formula & symmetry & method & result \\
\hline
LaRhGe$_{2}$Si & I4mm & r2SCAN & interband ε$_{2}$ at 3 eV 16; interband ε$_{2}$ at 5 eV 9.5 \\
SmPdAs & P6$_{3}$mc & r2SCAN & interband ε$_{2}$ at 0.5 eV 12; interband ε$_{2}$ at 0.75 eV 3.0; interband ε$_{2}$ at 1 eV 2.0; interband ε$_{2}$ at 1.25 eV 3.6; interband ε$_{2}$ at 1.5 eV 29; interband ε$_{2}$ at 2 eV 21 \\
SrPt$_{2}$Sb$_{2}$ & I4/mmm & r2SCAN & interband ε$_{2}$ at 3 eV 9.0; interband ε$_{2}$ at 5 eV 7.3 \\
Sc2PtZn16 & R3m & r2SCAN & interband ε$_{2}$ at 0.5 eV 143; interband ε$_{2}$ at 0.75 eV 70; interband ε$_{2}$ at 1 eV 42; interband ε$_{2}$ at 1.25 eV 28; interband ε$_{2}$ at 1.5 eV 21; interband ε$_{2}$ at 2 eV 20 \\
Pd3Ag & I4/mmm & r2SCAN & interband ε$_{2}$ at 0.5 eV 94; interband ε$_{2}$ at 0.75 eV 71; interband ε$_{2}$ at 1 eV 45; interband ε$_{2}$ at 1.25 eV 37; interband ε$_{2}$ at 1.5 eV 27; interband ε$_{2}$ at 2 eV 18 \\
Pd3Pt2Sb2 & C2/m & r2SCAN & interband ε$_{2}$ at 0.5 eV 63; interband ε$_{2}$ at 0.75 eV 49; interband ε$_{2}$ at 1 eV 35; interband ε$_{2}$ at 1.25 eV 26; interband ε$_{2}$ at 1.5 eV 21; interband ε$_{2}$ at 2 eV 16 \\
HfAl$_{7}$ & Fm$\bar{3}$m & r2SCAN & interband ε$_{2}$ at 3 eV 17; interband ε$_{2}$ at 5 eV 6.7 \\
ScPdAuZn & F-43m & r2SCAN & interband ε$_{2}$ at 0.5 eV 91; interband ε$_{2}$ at 0.75 eV 73; interband ε$_{2}$ at 1 eV 27; interband ε$_{2}$ at 1.25 eV 11; interband ε$_{2}$ at 1.5 eV 5.5; interband ε$_{2}$ at 2 eV 2.7 \\
La$_{2}$Ru$_{3}$Ir & R$\bar{3}$m & r2SCAN & interband ε$_{2}$ at 3 eV 17; interband ε$_{2}$ at 5 eV 9.9 \\
Sr$_{2}$PdAu$_{3}$Ga$_{4}$ & P$\bar{4}$m2 & r2SCAN & interband ε$_{2}$ at 3 eV 6.0; interband ε$_{2}$ at 5 eV 6.0 \\
ordered W$_{0.5}$Mo$_{0.5}$B & Amm2 & r2SCAN & interband ε$_{2}$ at 0.5 eV 35; interband ε$_{2}$ at 0.75 eV 39; interband ε$_{2}$ at 1 eV 39; interband ε$_{2}$ at 1.25 eV 27; interband ε$_{2}$ at 1.5 eV 34; interband ε$_{2}$ at 2 eV 20 \\
Sr$_{2}$In$_{3}$Sn & Cm & r2SCAN & interband ε$_{2}$ at 0.5 eV 34; interband ε$_{2}$ at 0.75 eV 34; interband ε$_{2}$ at 1 eV 30; interband ε$_{2}$ at 1.25 eV 29; interband ε$_{2}$ at 1.5 eV 26; interband ε$_{2}$ at 2 eV 28 \\